When CaY2Zn4Ge2 (space group P-3m1) is calculated with r²SCAN, the V/N is 20.7 Å³/atom.

We ran r2SCAN+rVV10 on Ba3NbAs3O (space group Pnma) and found that its V/N is 31.6 Å³/atom.

When NaCdP (space group P6_3/mmc) is calculated with r2SCAN+rVV10, the V/N is 21.9 Å³/atom.

When GeSi (space group P-6m2) is calculated with r²SCAN, the V/N is 21.3 Å³/atom.